Task: estimate the r2SCAN result for Ga substituting for Ge (site 2 of 4) in SnGe5 (C2221) (1 out of 20).
Answer: a 5.819 Å, length of lattice vector b 17.52 Å, unit-cell parameter c 5.819 Å, mean dopant–neighbour distance over the 4 closest atoms 2.448 Å and ΔV_atom/V_atom -0.056 %

Q: What does HSE06 give for the (100) surface of WZn2MgN4 (I-42m) (11.7 Å thick)?
A: The calculated VBM–CBM gap is 1.25 eV.

Q: What does r2SCAN give for Ba2AgSi (R3m)?
A: The a is 4.647 Å, the unit-cell parameter c is 26.59 Å, the density is 4.113 g/cm³, the mean nearest-neighbour distance is 3.036 Å and the minimum nearest-neighbour distance is 2.683 Å.

Task: estimate the SevenNet-l3i5 (machine-learned potential) result for K2HfF6 (P-62m).
Answer: mean atomic volume 14.4 Å3/atom

Q: What does r²SCAN+D4+SOC give for the neutral Ga vacancy (site 1 of 2) in ordered LaGa0.8Al0.2 (P4/mmm) (40-site supercell)?
A: The DOS near EF (about ±0.4 eV) is 0.637 states/eV per atom.

Q: What does PBEsol give for Ge2SnSiC6 (Cm)?
A: The enthalpy of formation is 0.76 eV per atom.

Task: estimate the r²SCAN+SOC result for the (101) surface of Ga2InTe4 (I-42m) (16.3 Å thick).
Answer: DOS near EF (about ±0.2 eV) 0.393 states/eV per atom

Task: estimate the r2SCAN result for neutral O in an interstitial position in Al7Ag4Ca3 (P-1) (28-site supercell).
Answer: maximum atomic displacement in the host lattice 0.322 Å

Task: estimate the LDA result for a two-dimensional structure of BiSbSeTe2 (Cm) (1 layer thick) (remark: doubtful).
Answer: valence band maximum below the vacuum level 5.78 eV

Q: What does HSEsol give for the (100) surface of LaBaS2F (P4/nmm) (6.3 Å thick)?
A: The conduction band minimum below the vacuum level is 3.44 eV.

Q: What does LDA give for a two-dimensional structure of SnVS4 (P2/c) (1 layer thick)?
A: The workfunction is 6.06 eV.

Q: What does HSE06 give for Sb substituting for Bi in Bi2Pt (P-3m1) (8.33% Sb doping)?
A: The DOS near EF (about ±0.4 eV) is 0.431 states/eV per atom.

Task: estimate the HISS result for the (110) surface of RuMo8 (I4/mmm) (6.6 Å thick).
Answer: workfunction 4.89 eV

Q: What does r2SCAN give for the (11-20) surface of CrTaB4 (P6/mmm) (6.1 Å thick)?
A: The DOS near EF (about ±0.2 eV) is 0.362 states/eV per atom, the electron spin polarization in an energy window around EF is 26.37 % and the maximum atom-resolved spin moment is 1.822 μ_B.

Task: estimate the vdW-DF result for the (11-20) surface of Ni3GeSi (P-6m2) (7.6 Å thick).
Answer: workfunction 4.64 eV

Q: What does HSE06 give for the neutral O vacancy (next to 5 Ba and 1 La) in LaBa3O4 (C2/m) (32-site supercell)?
A: The DOS near EF (about ±0.4 eV) is 0.256 states/eV per atom.

Q: What does PBEsol+DMFT give for Al2PtCo2IrTi2 (P-4m2)?
A: The largest local d moment surviving at long times in the paramagnet is 0.969 μ_B and the maximum equal-time d-shell moment is 1.594 μ_B.

Task: estimate the PBEsol result for Al2FeVMn2Ti2 (P-4m2) (remark: doubtful).
Answer: magnetic moment per atom 0.08 Bohr magnetons per atom

Task: estimate the PBEsol+SOC result for As substituting for Se in a sheet of Th2S2SeH2 (1 out of 4).
Answer: conduction band minimum below the vacuum level 6.70 eV

Task: estimate the HSE06+D3 result for ZrMoWO8 (P3m1).
Answer: calculated VBM–CBM gap 4.84 eV

Q: What does HISS give for D024 TiPd3 (P63/mmc) (remark: doubtful: the average over energy may be far from the value at the Fermi level itself, and can even change the other way)?
A: The DOS near EF (about ±0.4 eV) is 0.226 states/eV per atom.

Task: estimate the HSEsol result for a (100) slab of In2Pd4Ca (thickness: approx. 12 Å, indexing: ordered cell, substitution: Ba for outermost Ca).
Answer: calculated VBM–CBM gap 0.00 eV

Q: What does HSE12s give for the (11-20) surface of Cu5Ni (P-3m1) (7.5 Å thick) (remark: doubtful: it includes the strain energy of another functional's geometry)?
A: The surface energy γ is 1.34 J/m2.

Task: estimate the SOGGA result for Zr substituting for Ti (14-fold site) in ordered Hf0.5Ti1.5Al (P-3m1) (5.56% Zr doping).
Answer: DOS near EF (about ±0.4 eV) 0.977 states/eV per atom